Calculations on the cadmium sulfide CdS (space group R3m, #160) (under biaxial strain of +2.25% in the (0001) plane, other dimensions fixed) with DFT-LDA yield an energy relative to the unstrained cell of 11.22 meV/atom and a mean in-plane stress, positive in tension of 3.171 GPa. Calculations on Hg₂GeSiAs₄ (space group I4̄, #82) (+2% [001] uniaxial strain) with optB88-vdW yield an energy relative to the unstrained cell of 1.491 meV/atom and a uniaxial stress, positive in tension of 0.947 GPa. With PET-OMAD-S (machine-learned potential), we obtain for the scandium rhodium boride ScRh₃B₂ (space group P6/mmm, #191) (strained +3% in shear between [0001] and [11̄00]) an energy relative to the unstrained cell of 3.746 meV/atom and a shear stress of 3.268 GPa. Calculations on Ba₂SrH₃O₃Br₃ (space group R3, #146) (+2% [112̄0] uniaxial strain) with BEEF-vdW yield an energy relative to the unstrained cell of 0.831 meV/atom and a uniaxial stress, positive in tension of 0.641 GPa.